{"formula": "monoclinic HfO2", "sg": "P21/c", "case": "Ti on Hf's site next to interstitial F, charge -2, spin 1/2, about C1 symmetry, nucleus: Hf with 7 O at 2.02 to 2.27 Å, 3.34 Å from the atom with the most spin", "xc": "PBEsol on HSE06 geometries", "remark": "hardly checked against measurements for such a metal; the isotropic part lacks core polarization", "isotropic ¹⁷⁷Hf hyperfine coupling a [MHz]": 3.29, "axial ¹⁷⁷Hf hyperfine coupling b (A∥ = a + 2b) [MHz]": -0.18}
{"formula": "HfZrO4", "sg": "Pc", "case": "La_Hf–V_O pair, polar orthorhombic phase, Hf and Zr in alternate (001) planes, charge -2, spin 1/2, on the O site with 2 Hf and 1 Zr at a mean 2.11 Å, about C1 symmetry, nucleus: Hf with 6 O at 2.06 to 2.27 Å, 3.36 Å from the atom with the most spin", "xc": "PBEsol on HSE06 geometries", "remark": "hardly checked against measurements for such a metal; the isotropic part lacks core polarization", "isotropic ¹⁷⁷Hf hyperfine coupling a [MHz]": -14.2, "axial ¹⁷⁷Hf hyperfine coupling b (A∥ = a + 2b) [MHz]": 2.11}